DFT results

Compound; Symmetry; System; Functional; Theoretical smallest direct gap [eV]
Pb₅S₄Se(100) slab; C2/m; film thickness 6.2 Å; PW91; 0.799
In₂NAs(100) slab; Pmn2₁; film thickness 5.8 Å; hybrid DFT (HSE06); 1.530
SnSSe; C2/m; sheet, 2 layers; HSE06@PBE; 1.719
YScInN₃(112̄0) slab; P3m1; film thickness 5.0 Å; hybrid DFT (HSE06); 1.145